Compound	Case	Theory	Remark	Result
gas-phase dissociation allyl⁻ → CH2CHCH⁻ + H	parent molecule: allyl radical	ωB97M-V//ωB97X-D3(BJ)	not checked against measurements	fragmentation energy at 0 K 4.28 eV
bare Ag(111) substrate	ordered monolayer of the thiol C2H6S (R-SH → RS* + ½ H2, R = ethyl), 2-molecule cell, 5.56 molecules/nm²	r²SCAN+rVV10 on rev-vdW-DF2 geometries	not checked against measurements	bare-surface work function Φ_0 4.53 eV
amorphous In-Ga-Zn oxide (In:Ga:Zn = 1:3:2)	In atom (neighbours O at 2.01, 2.04, 2.06 and 2.10 Å; nearest metal Zn at 2.88 Å; 4.49 Å from the defect) at an O vacancy (charge +1; the missing O was bonded to 2 Ga and 1 Zn; nearest metals Ga at 1.7 Å, Zn at 2.9 Å, Ga at 3.0 Å, Ga at 3.1 Å and Ga at 3.3 Å)	HSE06 on r²SCAN geometries	not checked against measurements; a learned potential made the glass; this method's Ga and In couplings were 30 to 70% too small in two measured radicals; the isotropic part lacks core polarization; this form is never the stable one in HSE06	A_iso(¹¹⁵In) 234 MHz; smallest-magnitude principal value of the ¹¹⁵In hyperfine tensor 229 MHz; principal value of A(¹¹⁵In) with the second-largest magnitude 229 MHz; ¹¹⁵In hyperfine interaction along the principal axis of strongest coupling 244 MHz
loss of one H atom from adsorbed CH₃NH₂ to the Ru(101̄5) surface, leaving CH₃NH* and H*	-	rev-vdW-DF2	not checked against measurements	surface reaction energy ΔE, each adsorbate in its own cell -0.55 eV